At the r2SCAN+rVV10 level, a rearranged form of bare monoclinic ZrO2(001), after replacing 11.2 O per nm² by S (1.07 nm² surface cell) (remark: a rebuilt layer, which a real surface needn't reach; from a provisional projection) shows a mean S-Zr ICOHP (added S bonded to 3 Zr) of -3.60 eV and a mean S-Zr bond order ICOBI (added S bonded to 3 Zr) of 0.68.